BPSG with an atomic ratio B:P:Si = 3:2:14 (modeled as Si28B6P4O75), reaction Si-O + CH3OH → Si-OCH3 + H-O of one molecule with one Si-O bond, at one 1.64 Å bond picked for a low product, with the attacked Si bonded to 4 O, and the leaving O to 1 P and 1 Si at an angle of 137° to the bond, in the product
functional: r2SCAN+rVV10
remark: the glass is a bond-switching model
QTAIM charge of the attacked Si center: 3.26 e
Bader charge on the leaving O atom: -1.44 e
Bader charge on the O atom of the molecule: -1.39 e
AIM charge on the hydrogen atom being transferred: 0.68 e